gaseous MoO2Cl(OEt) (name: chloro(ethoxo)dioxomolybdenum) was studied in ωB97M-V//ωB97X-D3(BJ) (remark: not checked against measurements; unsure, as CCSD(T) disagrees), where its anion vertical electron detachment energy (VEDE) equals 2.85 eV.

Within optB88-vdW//rev-vdW-DF2, Ti(N(CH3)2)3(NH2)Cp adsorbed on N/Ti-terminated TiN(100) (remark: the same calculation in rev-vdW-DF2 missed its lab check; some starts fell apart, so it may be short-lived) is found to have a ΔE_form (ref. Ti(s), CH4(g), NH3(g), H2(g)) of 7.07 eV.